Simulation summary

Calculations on ZrSeHBr (#160) with rev-vdW-DF2 yield a ΔH_f of -1.28 eV/atom.

With PBEsol+DMFT, we obtain for NiBa3O4 (#167) (uniaxial strain ε = +2% along [0001]) a highest long-lived on-site d-electron moment in the paramagnetic (PM) phase of 1.886 μ_B and an instantaneous d-shell moment (maximum over sites) of 1.930 μ_B.

Calculations on Al2NiCo3 (#8) (+0.8% equibiaxial strain in (100)) with MACE-MPA-0 (machine-learned potential) yield an E_strain of 0.175 meV/atom and a mean in-plane stress σ_∥ (positive = tensile) of 0.260 GPa.

Calculations on CdHfO3 (R-3) (on the lattice of CaHfO3) with HLE17 (remark: doubtful) yield a hole conductivity effective mass (directional harmonic mean) of 2.156 m₀.

With PET-OMAD-S (machine-learned potential), we obtain for YTiZrIr2 (I-4m2) an atomic volume of 20.2 Å³/atom.

Calculations on Zr3HfO8 (#166) with r2SCAN yield a hole conductivity effective mass (directional harmonic mean) of 0.713 m₀.

With r2SCAN, we obtain for HgPbBaO2I2 (#8) (remark: doubtful: two programs disagree under PBEsol) an effective mass of electrons of 0.82 m₀.

With r2SCAN-L, we obtain for SnTiSSe3 (#8) a near-Fermi-level density of states (DOS, window half-width ≈ 0.2 eV) of 0.268 states/eV per atom.

With r2SCAN, we obtain for Cu6Pd2Cr (#12) (remark: doubtful: it includes the strain energy of another functional's geometry) a ΔH_f of -0.04 eV/atom.

Calculations on AlMg2 (#62) with PBEsol yield a ΔH_f of 0.04 eV/atom.

With HSE06, we obtain for Pt3MnLa2As4 (#115) (spin polarisation off) (remark: doubtful: it includes the strain energy of another functional's geometry) an energy relative to the FM-initialized state of 2699 meV per Mn atom.

With HSE06, we obtain for Rh2Pt2Cu3 (C2/m) a near-Fermi-level density of states (DOS, window half-width ≈ 0.2 eV) of 0.573 states/eV per atom.

With BEEF-vdW, we obtain for Hf2GaAl3 (R-3m) a single-crystal elastic constant C44 of 94.71 GPa, a ν_VRH of 0.197, a polycrystalline longitudinal sound velocity of 5.462 km/s, a shear sound speed (polycrystalline) of 3.357 km/s and a Θ_D (elastic) of 427.6 K.

Calculations on Mg5Hg2S4Se3 (#160) with N12 yield an effective mass of electrons of 0.16 m₀.

Calculations on GaNiMo4C2 (#187) (constrained to the V4NiGaC2 lattice) with r2SCAN yield an average nearest-neighbour interatomic distance of 2.175 Å and an average Mo-site bond length (3 nearest neighbors) of 2.048 Å.

With PBEsol, we obtain for ZnRh5Co4 (#123) ([100] axis strained by +2%, remaining dimensions unchanged) an average nearest-neighbour interatomic distance of 2.555 Å, a distance from cobalt to the closest atom in its first coordination shell of 2.529 Å and a maximum first-shell Co–neighbour separation r_max of 2.686 Å.

Calculations on Pb2Zn2SSe3 (#156) with MACE-MPA-0 (machine-learned potential) (remark: without LO-TO splitting) yield a highest phonon wavenumber at q = 0 (without LO–TO splitting) of 288 cm-1.

With r2SCAN, we obtain for ZnMg5S2Te4 (#8) a calculated density of 3.658 g cm⁻³, an average nearest-neighbour interatomic distance of 2.566 Å, a cell length a of 22.37 Å, a lattice parameter b of 4.338 Å, a c of 7.559 Å and a β (conventional cell) of 109.5 °.

Calculations on MgAt2 (I-42d) with HISS yield an effective mass of electrons of 0.24 m₀.

Calculations on Pb2BiNaO6 (#12) with TASK yield a calculated minimum direct band gap of 1.431 eV.

Calculations on Al4Li3La2Mg (#115) (constrained to the MgLa2Zn3Al4 lattice) with r2SCAN yield an average nearest-neighbour interatomic distance of 2.719 Å and a mean radius of the first coordination shell around the lithium site of 2.596 Å.

Calculations on C2N4O4Te3 (#15) (at 3 GPa) with r2SCAN+D3(BJ) yield an atomic volume of 15.2 Å³/atom.

Calculations on Co3U2Si (#194) with PBEsol yield a calculated density of 13.84 g cm⁻³, an average nearest-neighbour interatomic distance of 2.461 Å, a cell length a of 5.037 Å, a c of 7.436 Å and an average Co-site bond length (12 nearest neighbors) of 2.648 Å. Experiment gives it a = 5.139, c = 7.585 Å (MgZn2 type).

With r2SCAN+SOC, we obtain for AuNb5 (#12) a near-Fermi-level density of states (DOS, window half-width ≈ 0.2 eV) of 0.893 states/eV per atom.